Computed values

r2SCAN meta-GGA run on TiTa3Ni12 (No. 123) finished: formation energy = -0.36 eV atom⁻¹